[PBEsol on HSE06 geometries] wurtzite GaN (P63mc), Pt on Ga's site, charge +1, spin 1, about Cs symmetry, nucleus: Ga with 4 N at 1.93 to 1.99 Å, 3.24 Å from the atom with the most spin, mean of 2 alike (remark: the ground state is unsure): quadrupole coupling eQVzz/h of ⁶⁹Ga = 14.7 MHz, net spin on the atom (in its Voronoi cell) = 0.009 electrons
[HISS] hexagonal La₂O₃, titanium substituting for lanthanum, N↑ − N↓ equivalent to 1 μB at q = 0 and 0 μB at q = -1, higher-lying local minimum at q = -1 (remark: a lower electronic state was found; the host itself traps this carrier about as well; this method missed its lab check): transition level above valence band (0/-1) = 5.71 eV, transition level below conduction band (0/-1) = 0.19 eV
[r2SCAN+rVV10//rev-vdW-DF2] Al(CH3)2 adsorbed on Al-terminated γ-TiAl(110) precovered with 4.4 N(CH3)2 per nm², 1.37 nm² cell (remark: the same calculation in rev-vdW-DF2 missed its lab check on clean surfaces; the layer rearranges into a higher form than its reference, and a lower one may exist; an adsorbed state may be short-lived; the slab's lower magnetic state isn't used): change in adsorption energy from the clean surface (positive if weaker) = 0.16 eV
[r2SCAN+rVV10 with HSE06 band edges] MgZnSe2 (P-4m2), Bi on Se's site, an ordered alloy (remark: a further charge may be stable; this method missed its lab check): highest stable charge = 3 e, lowest stable charge = -1 e